Computed values

Task: estimate the DFT (r2SCAN) result for MnPu$_{2}$N$_{2}$Te$_{2}$ (C2/m, No. 12).
Answer: formation enthalpy -1.3 eV per atom

Q: What does DFT (r2SCAN) give for PtSi (I4/mcm, No. 140)?
A: The ⟨q$_{Bader}$⟩(Pt) is -1.37 e and the ⟨q$_{Bader}$⟩(Si) is 1.37 e.

Task: estimate the DFT (r2SCAN) result for Y$_{3}$Au$_{2}$In$_{4}$ (C2/m, No. 12).
Answer: small-sphere absorption in water over the 400–700 nm range 16 μm²/μm³ and small-sphere absorption in water over the 700–1350 nm range 4.8 μm²/μm³

Task: estimate the DFT (r2SCAN) result for Ba$_{2}$PuO$_{5}$ (C2/c, No. 15).
Answer: mean atomic volume 18 Å3/atom

Task: estimate the DFT (r2SCAN) result for Y$_{5}$Sc$_{4}$Al$_{4}$ (C2/m, No. 12).
Answer: stiffness matrix element C$_{11}$ 102 GPa, stiffness matrix element C$_{12}$ 50.4 GPa, stiffness matrix element C$_{13}$ 22.5 GPa, stiffness matrix element C$_{22}$ 100 GPa, stiffness matrix element C$_{23}$ 41.4 GPa and stiffness matrix element C$_{33}$ 110 GPa

Task: estimate the DFT (r2SCAN) result for Sc$_{8}$P$_{3}$OS$_{3}$ (R-3m, No. 166).
Answer: λ$_{dip}$ (reflectance) 410 nm and R at the reflectance dip 27 %

Task: estimate the DFT (r2SCAN) result for Ce$_{3}$CuGeS$_{7}$ (P6$_{3}$, No. 173).
Answer: ΔE$_{hull}$ 0.0 meV atom⁻¹, cohesive energy per atom 5.10 eV per atom and density ρ 4.83 g cm⁻³
Experimentally, it has a density of 4.909 g/cm³ (hexagonal, calculated from X-ray cell).

Task: estimate the hybrid DFT (HSE06) result for GaPuCl$_{5}$ (C2/c, No. 15).
Answer: calculated VBM–CBM gap 0.9 eV

Q: What does DFT (r2SCAN) give for Zr$_{4}$IrC$_{2}$ (Cmcm, No. 63)?
A: The unscreened Drude ħω_p is 2.86 eV, the smallest eigenvalue of the unscreened plasma frequency tensor is 1.85 eV, the energy of the lowest plasmon mode is 18.55 eV, the solar absorptance α$_{s}$ (opaque) is 45 %, the light transmittance τ$_{v}$ of a 10 nm layer is 32 % and the width of the hyperbolic frequency range is 0.00 eV.

Task: estimate the r2SCAN+rVV10 result for Cs$_{3}$Dy$_{2}$YTe$_{6}$ (C2/m, No. 12).
Answer: m$_{e}$* 0.45 m_0

Task: estimate the DFT (r2SCAN) result for Mg8Pt2In (C2/m).
Answer: width of the hyperbolic frequency range 0.00 eV and average interband dielectric loss factor ε″ over the 800–2500 nm band 56

Q: What does DFT (r2SCAN) give for Y2Pt5Cu5 (Pmmm)?
A: The ε$_{2}$ at 3 eV excluding the intraband (Drude) term is 11 and the ε$_{2}$ at 5 eV excluding the intraband (Drude) term is 4.6.